DFT results

crystal & system & method & remark & IR intensity per cell with the field normal to the surface [km/mol] \\
\hline
otherwise H-covered Si(001)-2×1, with its top layer of Ge & band of the wag of BH2 bonded to two Ge (one mode per cell) at the reacting site after the step B2H6(g) → BH3* + BH3(g) (at the two atoms of one dimer (bare Ge and bare Ge)), 2.4 nm² cell & r²SCAN+rVV10 & not checked against measurements; this method's intensities are noisy on Si and Ge, and weak ones by twofold or more; the product may have lower forms & 1.9 \\
(101) facet of SiO₂ (α-cristobalite) terminated by NH₂ at an areal density of 4.9 nm⁻² & band of the antisymmetric deformation of CH3 bonded to C (mixed with the scissor of CH2 bonded to C and N; antisymmetric deformation of CH3 bonded to N; 7 modes per cell) at the reacting site after the step N-H* + Hf(NEtMe)4 → N-Hf(NEtMe)3* + HNEtMe, cell area 1.6 nm² & rev-vdW-DF2 & not checked against measurements; one of several forms of this termination; the product may have lower forms & 5.2 \\
hydroxylated α-Al₂O₃(0001) (15.3 bridging OH/nm²) & band of the bend of CH bonded to two C and Hf (mixed with the C-C stretch of CH bonded to two C and Hf; the highest in wavenumber of 8 such; one mode per cell) at the reacting site after the step O-H* + Hf(MeCp)2Me(OMe) → O-Hf(MeCp)2(OMe)* + CH4, cell area 1.4 nm² & r²SCAN+rVV10 & not checked against measurements; the product may have lower forms & 0.0 \\
TiN(111), with a full layer of NH in the places of the next N & band of the bend of NH bonded to three Ti (the highest in wavenumber of 3 such; 3 modes per cell), cell area 0.9 nm² & r²SCAN+rVV10 & not checked against measurements; an idealized termination & 0.0 \\
β-phase Si₃N₄ (0001) surface with areal densities of 6.0 NH₂/nm² and 6.0 NH/nm² & band of the symmetric N-H stretch of hydrogen-bonded NH2 bonded to Si (the higher in wavenumber of 2 such; 2 modes per cell) at the reacting site after the step N-MoF5* + N2H4 → N-MoF4(NHNH2)* + HF (earlier: MoF6 binds at N-H and loses F as HF; one surface proton had also moved), cell area 1.5 nm² & r²SCAN+rVV10 & not checked against measurements; the product may have lower forms & 22 \\
hydroxylated m-HfO₂(001) with 7.6 bridging OH/nm² & band of the O-H stretch of OH bonded to two Hf (one mode per cell) at the reacting site after the step O-H* + HfCl4 → O-HfCl3* + HCl, cell area 1.1 nm² & r²SCAN+rVV10 & not checked against measurements; the product may have lower forms & 29 \\